Calculated properties

| formula | system | theory | remark | gain in integrated IR intensity per cell, taken as that of one line of matching height [km/mol] |
|---|---|---|---|---|
| Si(110) covered with hydrogen except at the reacting site | gain peak (mostly the Si-H stretch of SiH bonded to three Si) in the infrared difference spectrum (after less before, reacting groups only, field normal to the surface, 20 cm-1 line width) of the step Si2H5* → SiH* + SiH4(g) (at two bonded surface atoms (Si-Si2H5 and Si-H)), 1.3 nm² cell | r2SCAN+rVV10 | not checked against measurements; this method's intensities are noisy on Si and Ge, and weak ones by twofold or more; the product may have lower forms | 2.4 |
| amorphous SiO<sub>2</sub> with a surface OH density of 4.1 nm⁻² | gain peak (mostly the rock of CH3 bonded to N) in the infrared difference spectrum (after less before, reacting groups only, field normal to the surface, 20 cm-1 line width) of the step O-H* + Hf(NEtMe)4 → O-Hf(NEtMe)3* + HNEtMe, 1.5 nm² cell | r2SCAN+rVV10 | not checked against measurements; one small patch, and a learned potential made the glass; the product may have lower forms | 26 |